{"compound": "rhombohedral TaNb₆Co₆", "space_group": "R3̄m, #166", "method": "DFT (r2SCAN)", "electronic density of states near the Fermi level (within about 0.4 eV) [states/eV per atom]": 0.999}
{"compound": "orthorhombic CoAlPb", "space_group": "Pnma, #62", "method": "DFT (PBEsol)", "electronic density of states near the Fermi level (within about 0.4 eV) [states/eV per atom]": 0.646}
{"compound": "W2MnPd9", "space_group": "P4/mmm", "method": "DFT (PBEsol)", "electronic density of states near the Fermi level (within about 0.4 eV) [states/eV per atom]": 0.908, "near-E_F spin polarization [%]": 7.45, "isotropic shear modulus μ (Hill approximation) [GPa]": 87.69, "modulus of elasticity (Hill average) [GPa]": 231.6, "elastic stiffness c11 [GPa]": 300.8, "elastic stiffness c12 [GPa]": 176.6}
{"compound": "orthorhombic Ag₂ScSbSe₄", "space_group": "Cmme, #67", "method": "DFT (PBEsol)", "electronic density of states near the Fermi level (within about 0.4 eV) [states/eV per atom]": 0.160}
{"compound": "trigonal ZrMoGaC", "space_group": "P3m1, #156", "method": "DFT (PBEsol)", "electronic density of states near the Fermi level (within about 0.4 eV) [states/eV per atom]": 0.451}
{"compound": "tetragonal HfCo₂Ga", "space_group": "P4₂/mmc, #131", "method": "DFT (PBEsol)", "electronic density of states near the Fermi level (within about 0.4 eV) [states/eV per atom]": 0.707, "near-E_F spin polarization [%]": 4.30, "largest on-site spin moment [μ_B]": 0.414, "magnetocrystalline anisotropy K per atom (K > 0 for an easy axis) [meV/atom]": 0.036, "K_u [MJ/m³]": 0.441, "orbital contribution to the magnetic moment of the most magnetic element [μ_B]": 0.017}
{"compound": "orthorhombic HfPt₆Al", "space_group": "Amm2, #38", "method": "DFT (r2SCAN)", "electronic density of states near the Fermi level (within about 0.4 eV) [states/eV per atom]": 0.448}
{"compound": "orthorhombic ordered Ba₀.₅Ca₀.₅Pb₂", "space_group": "Pnma, #62", "method": "HISS+SOC", "electronic density of states near the Fermi level (within about 0.4 eV) [states/eV per atom]": 0.398}
{"compound": "trigonal Mo₃TaSe₈", "space_group": "P3̄m1, #164", "method": "r2SCAN+rVV10", "electronic density of states near the Fermi level (within about 0.4 eV) [states/eV per atom]": 0.488}
{"compound": "orthorhombic ordered Hf₀.₅Ti₀.₅Cr₂", "space_group": "Pmma, #51", "system": "-1.5% uniaxial strain along [100]", "method": "vdW-DF3-opt2", "electronic density of states near the Fermi level (within about 0.4 eV) [states/eV per atom]": 0.728}
{"compound": "trigonal ordered Sn₀.₅Ge₀.₅Pb₂", "space_group": "P3̄m1, #164", "system": "at 3 GPa", "method": "MS1", "electronic density of states near the Fermi level (within about 0.4 eV) [states/eV per atom]": 0.243}
{"compound": "rhombohedral Pb₄Si₃", "space_group": "R3m, #160", "method": "MS-B86bl", "electronic density of states near the Fermi level (within about 0.4 eV) [states/eV per atom]": 0.290}
{"compound": "cubic TaS₂", "space_group": "Pa3̄, #205", "method": "TM", "electronic density of states near the Fermi level (within about 0.4 eV) [states/eV per atom]": 0.882}
{"compound": "tetragonal Hf₂ZrVO₈", "space_group": "P4̄2m, #111", "method": "PBEsol+SOC", "electronic density of states near the Fermi level (within about 0.4 eV) [states/eV per atom]": 0.221, "largest on-site spin moment [μ_B]": 0.934, "maximum absolute m_orb over all atomic sites [μ_B]": 0.027}
{"compound": "hexagonal Zr₅Ge₃", "space_group": "P6₃/mcm, #193", "system": "at 6 GPa", "method": "DFT (PBEsol)", "electronic density of states near the Fermi level (within about 0.4 eV) [states/eV per atom]": 0.508}
{"compound": "TiNb2WCo2", "space_group": "I4mm", "system": "+1.5% biaxial strain in the (001) plane", "method": "HISS", "electronic density of states near the Fermi level (within about 0.4 eV) [states/eV per atom]": 0.594, "ΔE vs. the undeformed cell [meV/atom]": 9.854, "average in-plane stress (tensile positive) [GPa]": 7.152}